Calculated properties

Task: estimate the DFT (r2SCAN) result for Co3Ru4Mo (Cmm2) (at 1.5 gigapascals).
Answer: longest distance from Co to its first shell of neighbours 2.710 Å and change in volume -0.547 %

Q: What does DFT (r2SCAN) give for CoGe2 (C2/m) (+3% equibiaxial strain in (001))?
A: The longest distance from Co to its first shell of neighbours is 2.581 Å and the strain normal to the (001) plane is -2.666 %.